[DFT (r2SCAN)] Rb2NpO4 (space group I4/mmm): net magnetic moment μ = 0.00 μ_B/atom
[DFT (r2SCAN)] TaGe2 (space group I4/mmm): net magnetic moment μ = 0.00 μ_B/atom
[DFT (r2SCAN)] NiCuZn2 (space group Fm-3m, no. 225): net magnetic moment μ = 0.00 μ_B/atom
[r2SCAN+U] Sc7W3O20 (space group Cmmm, no. 65): net magnetic moment μ = 0.00 μ_B/atom
[DFT (r2SCAN)] Fe2NiPt (space group I4/mmm, no. 139) (remark: the magnetic order is undecided): net magnetic moment μ = 1.76 μ_B/atom
[DFT (r2SCAN)] Ca5Lu4Ge10 (space group Cmmm, no. 65): net magnetic moment μ = 0.00 μ_B/atom
[r2SCAN+rVV10] RbKPbSnBr2Cl4 (space group P-1, no. 2): net magnetic moment μ = 0.00 μ_B/atom
[r2SCAN+rVV10] B2AsP (space group I-42d, no. 122): net magnetic moment μ = 0.00 μ_B/atom
[hybrid DFT (HSE06)] wurtz-stannite Li2CdGeO4: net magnetic moment μ = 0.00 μ_B/atom
[HSE06+D3] InAl2Te3 (space group C2/m): net magnetic moment μ = 0.00 μ_B/atom
[DFT (r2SCAN)] Mg4Ti15ReN20 (space group P2/m, no. 10) (remark: the magnetic order is undecided): net magnetic moment μ = 0.00 μ_B/atom
[DFT (r2SCAN)] Sn7Ge3O20 (space group P2/c): net magnetic moment μ = 0.00 μ_B/atom
[DFT (r2SCAN)] BeGa2SnP4 (space group I-4): net magnetic moment μ = 0.00 μ_B/atom
[DFT (r2SCAN)] LiHgBO3 (space group P-6): net magnetic moment μ = 0.00 μ_B/atom
[DFT (r2SCAN)] Ni3Ir (space group Pm-3m): net magnetic moment μ = 0.83 μ_B/atom
[DFT (r2SCAN)] Ag3AsO4 (silver orthoarsenate) (space group I-42m, no. 121): net magnetic moment μ = 0.00 μ_B/atom
[r2SCAN+rVV10] Ba7Bi3O2 (space group I4/mmm, no. 139): net magnetic moment μ = 0.00 μ_B/atom
[r2SCAN0] Ba35ZnO36 (space group P1, no. 1): net magnetic moment μ = 0.00 μ_B/atom
[DFT (r2SCAN)] Cs6K6Ge8Ta6Si4O45 (space group P3, no. 143): net magnetic moment μ = 0.00 μ_B/atom
[DFT (r2SCAN)] Co7Ni2 (space group P-31m, no. 162): net magnetic moment μ = 1.58 μ_B/atom
[DFT (r2SCAN)] LuY9Co8Al6 (space group Pm, no. 6): net magnetic moment μ = 0.01 μ_B/atom
[DFT (r2SCAN)] LiSr3YMg7N8 (space group P3m1, no. 156): net magnetic moment μ = 0.00 μ_B/atom
[r2SCAN+rVV10] Ta4Ni20Po3TeSe4 (space group Amm2, no. 38): net magnetic moment μ = 0.00 μ_B/atom
[r2SCAN+rVV10] CsCuSnS3 (space group I-4m2, no. 119): net magnetic moment μ = 0.00 μ_B/atom
[DFT (r2SCAN)] Si2BAs (space group I-42d, no. 122): net magnetic moment μ = 0.00 μ_B/atom
[DFT (r2SCAN)] Al2ZrO5 (space group Cmcm, no. 63): net magnetic moment μ = 0.00 μ_B/atom
[r2SCAN+rVV10] Mg2CdBeS4 (space group Pmn2_1, no. 31): net magnetic moment μ = 0.00 μ_B/atom
[DFT (r2SCAN)] V4CrRu6Te (space group I4/mmm, no. 139) (remark: the magnetic order is undecided): net magnetic moment μ = 0.00 μ_B/atom
[hybrid DFT (HSE06)] Ta7O13N3 (space group R3m, no. 160): net magnetic moment μ = 0.00 μ_B/atom
[DFT (r2SCAN)] Si19C20 (space group P31m, no. 157): net magnetic moment μ = 0.00 μ_B/atom
[DFT (r2SCAN)] Na2NbSi4O11 (space group I4/m, no. 87) (remark: the magnetic order is undecided): net magnetic moment μ = 0.00 μ_B/atom
[DFT (r2SCAN)] Co3Ni2Al4Si2 (space group Immm, no. 71) (remark: the magnetic order is undecided): net magnetic moment μ = 0.00 μ_B/atom